DFT results

At the r2SCAN+rVV10 level, a (331) slab of vacancy-ordered double perovskite rubidium hexabromotitanate(IV) (top layer 2 Br (out of RbBr3), then RbBr (out of RbBr3) and Ti, from the bulk band edges) shows an electron affinity χ of 4.92 eV.

According to DFT (r2SCAN), a (110) slab of gold(III) phosphate (AuPO4) (space group #15) (top layer a half layer of Au, then 2 O) has a surface energy of 1.11 J/m².

According to r2SCAN+rVV10, a self-trapped hole (STH) in C10H14Cl2N4O7P2 (space group #15) has a polaron binding energy of 0.47 eV, an Et − Ev of 1.09 eV, a lattice deformation energy of 0.62 eV and a barrier height for site-to-site hopping of 0.47 eV.

At the DFT (r2SCAN) level, a (001) slab of Ga(SO4)F (space group #15) (top layer a half layer of Ga, then O) shows a surface energy of 0.75 J/m².

At the r2SCAN+rVV10 with HSE06 band edges level, a vacancy on the Se sublattice in AgHg2AlSe4 (space group #121) (remark: further charges may be stable) shows an E(2+/0) - E_VBM of 0.42 eV and an E_CBM - E(2+/0) of 0.57 eV.

At the hybrid DFT (HSE06) level, Mg on Ti's site next to Nb on Ti's site in anatase TiO2 (space group I41/amd) shows an association energy for Mg_Ti (q = -2) + Nb_Ti (q = +1) ⇌ (Mg_Ti-Nb_Ti) (q = -1) (isolated defects minus complex) of 0.22 eV.

At the r2SCAN+rVV10 level, a (110) slab of Pb2Ti3O8 (space group #12) (top layer O, then O and Pb) shows a scalar surface stress ½ Tr f (positive if tensile) of 0.8 N/m.

According to r2SCAN+rVV10 with HSE06 band edges, Ba-site La in BaYAgSe3 (space group #63) (under the most favorable growth conditions for the defect) has a ΔHf (EF = E_VBM + Eg/2) of 0.68 eV.

At the DFT (r2SCAN) level, a (111) slab of Zr2Ga3 (space group #43) (top layer Ga, then Ga and Zr and, on the other side, top layer ZrGa, then Zr) shows an averaged surface energy E_surf of 1.77 J/m² and an isotropic part of the mean tensile surface stress of 1.6 N/m.

According to DFT (r2SCAN), the (01-11) surface of Co2Ga2Sn (space group P-3m1) (ending in Ga over Co) has a perpendicular relaxation of the outermost gallium atoms away from the slab's central plane of -0.38 Å.

According to DFT (r2SCAN), Mg interstitial migration in zinc(II) sulfide (ZnS) (zinc-blende, q=+2) (remark: this method missed its lab check) has a migration energy barrier for 3D percolation of 0.91 eV.

At the hybrid DFT (HSE06) level, Sn on In's site in In2S3 (space group R-3c) shows an E(+/0) - E_VBM of 1.39 eV and an E_CBM - E(+/0) of 0.00 eV.

At the DFT (r2SCAN) level, a (110) slab of ullmannite-type PdSbS (top layer S, then Pd2SbS) shows a scalar surface stress ½ Tr f (positive if tensile) of 0.7 N/m.

According to r2SCAN+rVV10 with HSE06 band edges, a S interstitial in Li3TlTiS4 (space group #215) has an unpaired-spin count for q = +2 of 0.00, an unpaired-spin count for q = +1 of 1, an unpaired-spin count for q = 0 of 0.00 and an unpaired-spin count for q = -2 of 0.00.

According to r2SCAN+U, FePdTeO6 (space group #102) has a magnetization M of 0.44 μB/atom.

At the hybrid DFT (HSE06) level, a (001) slab of MgFeCrO4 (space group #74) (top layer a half layer of Mg, then 2 O, from the bulk band edges) shows an electron affinity χ of 3.08 eV.

According to DFT (r2SCAN), a neutral Pd vacancy in Heusler Pd2ZrAl (space group Fm-3m) (Pd-rich) has an E_f of 1.21 eV.

According to DFT (r2SCAN), a (100) slab of Y2Mo4O15 (space group #14) (top layer a half layer of O, then O and MoO, from the bulk band edges) has an ionisation energy of 8.75 eV.

At the DFT (r2SCAN) level, a (021) slab of EuNi5As3 (space group #63) (top layer Ni, then Eu and, on the other side, top layer Eu, then Ni) shows an averaged surface energy E_surf of 1.38 J/m² and an isotropic part of the mean tensile surface stress of 0.8 N/m.

According to DD-RSH-CAM, Te-site H in zincblende zinc telluride has an E(+/−) - E_VBM of 1.68 eV, an E_CBM - E(+/−) of 1.12 eV, an E(−/2−) - E_VBM of 2.35 eV, an E_CBM - E(−/2−) of 0.45 eV, an E(2−/3−) - E_VBM of 2.75 eV and an E_CBM - E(2−/3−) of 0.05 eV.

According to r2SCAN+U, a random alloy of Ti2.5V1.5O7 (space group P1) has a heat of mixing of -48.6 meV per atom, an interaction parameter Ω of -0.570 eV per shared site, a net spin magnetic moment per atom of 0.32 μB/atom, a ρ of 4.40 g cm⁻³ and a relative volume of mixing ΔV_mix/V_Vegard of 0.4 %.

At the hybrid DFT (HSE06) level, an O interstitial in AgCuAl2O4 (space group #187) (remark: further charges may be stable) shows an E(0/2−) - E_VBM of 1.56 eV and an E_CBM - E(0/2−) of 0.78 eV.

At the r2SCAN on a learned potential's paths level, migration of the Mo vacancy in tetragonal pentamolybdenum trisilicide (path: the easiest) shows a migration barrier of 2.04 eV.

According to r2SCAN+rVV10, C4H2KN3O (space group #14) has a rigid-layer exfoliation energy of 30.8 meV/Å², a bulk interlayer spacing of 9.48 Å and a closest atomic contact between neighboring layers of 1.84 Å.

At the hybrid DFT (HSE06) level, a (100) slab of ordered Hg0.25Zn0.75Te (space group #31) (top layer HgZnTe2, then Te, from the bulk band edges) shows an electron affinity χ of 3.76 eV.

At the DFT (r2SCAN) level, the (210) surface of Ru2P (space group Pnma) (ending in RuP over Ru) shows a perpendicular relaxation of the outermost ruthenium atoms away from the slab's central plane of -0.32 Å and a perpendicular relaxation of the outermost phosphorus atoms away from the slab's central plane of -0.10 Å.

At the hybrid DFT (HSE06) level, a (10-14) slab of rhombohedral lanthanum cobalt manganese oxide (top layer O, then O and La2CoMnO2, from the bulk band edges) shows an electron affinity χ of 3.73 eV.

At the DFT (r2SCAN) level, a (010) slab of AlSiP3 (space group #62) (top layer a half layer of P, then Al, from the bulk band edges) shows an electron affinity χ of 4.59 eV.

At the hybrid DFT (HSE06) level, a (010) slab of Ag2FeGeSe4 (space group #31) (top layer Ag2Se2, then FeGeSe, from the bulk band edges) shows an ionisation energy of 5.70 eV.

According to hybrid DFT (HSE06), the (11-20) surface of La3CuSnS7 (space group P63) (ending in La over La and 2 S, from the bulk band edges) has an electron affinity χ of 1.75 eV.

According to DFT (r2SCAN), LiBa2OsO6 (space group #225) has a formation enthalpy of -2.25 eV atom⁻¹.

At the DFT (r2SCAN) level, a (001) slab of cadmium oxyorthosilicate (Cd3SiO5) (space group #129) (top layer a half layer of Cd, then O, from the bulk band edges) shows an electron affinity χ of 3.39 eV.